When CNZr$_2$ (11-20) (space group R-3m) (slab thickness = 4.9 Å) is calculated with DFT (r2SCAN), the work function Φ is 3.2 eV.
When a free-standing 2D crystal of PtSSe$_3$V (space group Pm) (1 ML) is calculated with PBE+D3(BJ), the work function Φ is 4.6 eV.